Calculated properties

Si–N bond cleavage by HF together with H3O⁺ in the silicon nitride cluster model Si(NH2)F2-NH2 in aqueous solution, reactants plus 3 explicit H2O, preformed etchant complex conc. 1 M, associative mechanism; LC-ωPBE-D3(BJ)/SMD//B3LYP-D4 (remark: this method missed its lab check); Gibbs free energy of association of the separated reactants into the reactant complex at 25 °C: 16.9 kJ mol⁻¹; relative Gibbs energy of intermediate 1 (adduct, 25 °C, separated reactants = 0): -52.5 kJ mol⁻¹; ΔG of the second intermediate vs. separated reactants (adduct, 25 °C): -55.7 kJ mol⁻¹; ΔG(separated reactants → adduct IM3) at 25 °C: -84.6 kJ mol⁻¹; free-energy change at 25 °C on going from the isolated reactants to the third transition state (formation of the Si-O bond): -76.9 kJ mol⁻¹; Gibbs free energy of the fourth intermediate (adduct) relative to the separated reactants at 25 °C: -140.9 kJ mol⁻¹
aqueous hydrolysis of the Si-O bond of Si(NHSiH3)2(OH)-OSiH3 (SiON cluster model) assisted by H3PO4, microsolvated by 3 extra waters, 1 mol/L etchant, associative route; ωB97M-V/SMD//B3LYP-D4 (remark: this method missed its lab check); Gibbs free energy of association of the separated reactants into the reactant complex at 25 °C: 42.0 kJ mol⁻¹; activation free energy from the separated reactants to the first transition state (Si–O bond formation) at 25 °C: 64.9 kJ mol⁻¹; relative Gibbs energy of intermediate 1 (adduct, 25 °C, separated reactants = 0): 34.8 kJ mol⁻¹; ΔG of the second intermediate vs. separated reactants (adduct, 25 °C): 33.9 kJ mol⁻¹; ΔG(separated reactants → adduct IM3) at 25 °C: 54.6 kJ mol⁻¹; Gibbs free energy of the fourth transition state (Si-O bond cleavage) relative to the separated reactants at 25 °C: 65.1 kJ mol⁻¹
HF-assisted hydrolysis of the Si–Cl bond in SiCl(OH)2-Cl in aqueous solution, microsolvated by 3 extra waters, 1 mol/L etchant, associative route; LC-ωPBE-D3(BJ)/SMD//B3LYP-D4 (remark: this method missed its lab check); Gibbs free energy of association of the separated reactants into the reactant complex at 25 °C: 14.3 kJ mol⁻¹; activation free energy from the separated reactants to the first transition state (Si–O bond formation) at 25 °C: 51.4 kJ mol⁻¹; ΔG(INT) vs. separated reactants (adduct, 25 °C): 31.0 kJ mol⁻¹; Gibbs free energy ΔG at 25 °C of the second transition state, involving cleavage of the Si–Cl bond and 3 hydrogen transfers, referenced to infinitely separated reactants: 41.7 kJ mol⁻¹; Gibbs free energy of the product complex relative to the separated reactants at 25 °C: -9.6 kJ mol⁻¹
the aqueous cleavage of the Si-Si bond of Si(OH)3-SiH2BH3⁻ (a cluster model of boron-doped silicon) by F⁻, 3 further explicit waters, etchant at 1 mol/L, associative path; DLPNO-CCSD(T)/CBS//B3LYP-D4 plus ωB97M-V/SMD solvation (remark: this method missed its lab check; continuum solvation is poor at so high a charge); Gibbs free energy of association of the separated reactants into the reactant complex at 25 °C: 28.9 kJ mol⁻¹; activation free energy from the separated reactants to the first transition state (Si–F bond formation) at 25 °C: 66.4 kJ mol⁻¹; ΔG(INT) vs. separated reactants (adduct, 25 °C): 55.0 kJ mol⁻¹; Gibbs energy ΔG of the second TS (silicon–silicon bond cleavage and hydrogen transfer) relative to the separate reactants at 25 °C: 117.1 kJ mol⁻¹; Gibbs free energy of the product complex relative to the separated reactants at 25 °C: -78.8 kJ mol⁻¹